Calculated properties

According to DFT-HSE06, the Ca-Ag-Ga compound CaAg3Ga2 in Cmmm, orthorhombic ((001) biaxial strain, ε∥ = +2%, ε⊥ = 0) has a lowest optical phonon at the zone centre (negative if imaginary) of 50.15 cm⁻¹. At the DFT-PBEsol level, the Hf-Pd-Ag compound Hf2Pd3Ag in P4mm, tetragonal shows a formation energy of -0.67 eV/atom. According to rSCAN, K2TeBr4 in I4/mmm, tetragonal (in the K2TeI4 lattice) has a theoretical band gap of 2.09 eV. At the DFT-r2SCAN level, TiSiC2 in P-4m2, tetragonal (-1% strain applied along the [001] axis) shows a lattice constant a of 3.192 Å, a lattice constant c of 9.166 Å, a density of 3.555 g/cm³, a mean distance to the nearest neighbour of 1.943 Å, a shortest distance from C to its first shell of neighbours of 1.900 Å and a longest distance from C to its first shell of neighbours of 2.035 Å. According to DFT-r2SCAN, the Hf-Mn-Ru-Rh compound HfMnRuRh in F-43m, cubic has a density of 11.76 g/cm³, a mean distance to the nearest neighbour of 2.717 Å, a lattice constant a of 6.275 Å and a mean distance from the Ru site to its 8 nearest neighbours of 2.717 Å. According to DFT-r2SCAN, the titanium silicide TiSi in P4/mmm, tetragonal (in the TiAl lattice) has a mean distance to the nearest neighbour of 2.814 Å and a mean distance from the Si site to its 12 nearest neighbours of 2.832 Å. At the r2SCAN-L level, Ni4PtAl5 in P4/mmm shows a formation energy of -0.70 eV/atom. According to PET-MAD-S 1.6 (machine-learned potential), AlGa3P3Sb in P3m1, trigonal has a shear modulus (Hill average) of 41.51 GPa, a Young's modulus (Hill average) of 104.1 GPa, an elastic constant C11 of 126.2 GPa, an elastic constant C12 of 47.00 GPa, an elastic constant C13 of 32.15 GPa and an elastic constant C33 of 160.4 GPa. At the optB88-vdW level, the Pd-In compound Pd3In in Pm-3m, cubic (remark: without LO-TO splitting) shows a highest zone-center phonon of 192 cm-1. At the GFN1-xTB (tight binding) level, Ga2Al2P3Sb in R3m, rhombohedral (+6.75% [0001]/[1-100] shear strain) shows an energy relative to the unstrained cell of 9.376 meV/atom and a shear stress of 1.999 GPa. According to vdW-DF2, the Zr-Nb-Co compound Zr2NbCo2 in Immm, orthorhombic has a volume of 18.1 Å³/atom. At the r2SCAN+rVV10 level, the cesium copper arsenide Cs3Cu3As2 in R-3m, rhombohedral shows a formation energy of -0.37 eV/atom.